First-principles data

* Al6Ru2W (Fmmm): PBEsol density ρ 7.084 g/cm³, mean nearest-neighbour distance 2.589 Å, lattice parameter along the a axis 4.497 Å, unit-cell edge length b 8.461 Å, lattice constant c 13.50 Å, average distance from the W site to its 14 nearest neighbors 2.830 Å
* O8ScTa2V (P2): HSE06 computed bandgap 2.88 eV
* HfInN4Ti2 (P2/m): optPBE-vdW computed bandgap 0.00 eV
* InIr4TlU4 (P4/m), under biaxial strain of +2.25% in the (001) plane, other dimensions fixed: PBEsol net spin moment 0.42 μ_B/atom
* KAg3CdC6N6 (P312), +1% biaxial strain in the (0001) plane: PBEsol conduction-band effective mass 0.52 m₀
* IrLa3Ni2Pb3 (P-62m), under biaxial strain of -2.25% in the (0001) plane, other dimensions fixed: BLYP DOS within ~0.2 eV of EF 0.492 states/eV per atom
* Mg10N4SeS3 (P1): PBEsol (remark: without LO-TO splitting) ω_max(Γ) 547 1/cm
* Au4CuGa2Zn (P4/mmm): rMS-RPBEl DOS within ~0.2 eV of EF 0.283 states/eV per atom
* F3HK4 (Pm-3m): HSE06 computed bandgap 5.42 eV
* Ag2CaGa4Y (Amm2), uniaxial [100] strain of -3%: r2SCAN DOS within ~0.2 eV of EF 0.281 states/eV per atom, strain energy Es 6.378 meV atom⁻¹, uniaxial stress (tension positive) -3.342 GPa
* S5TeTiW2 (Cm), biaxially strained by +0.5% in the (001) plane: rev-vdW-DF2 volume 20.0 Å³/atom
* Co3Cu2Ho (P6/mmm): HSE06 computed bandgap 0.00 eV
* C18H15ClF3NO (P1): r²SCAN+rVV10 conduction-band effective mass 1.93 m₀
* Ir6TiV (P-6m2): PBEsol DOS within ~0.2 eV of EF 0.608 states/eV per atom
* Co9FePd2 (P3m1): HSE06 computed bandgap 0.00 eV
* LaS2Sc5Se3Si (Cm): r2SCAN density ρ 4.551 g/cm³, mean nearest-neighbour distance 2.654 Å, lattice parameter along the a axis 6.732 Å, unit-cell edge length b 11.67 Å, lattice constant c 6.830 Å, lattice angle β of the conventional cell 109.6 deg